DFT results

## SnGeSe3 (space group #162)
r2SCAN+rVV10 results
V/N: 26.0 Å³ per atom

## CaAg4In2 (space group #166)
r²SCAN results
C_abs/V of a small sphere in water (400–700 nm): 29 μm²/μm³
C_abs/V of a small sphere in water (700–1350 nm): 2.7 μm²/μm³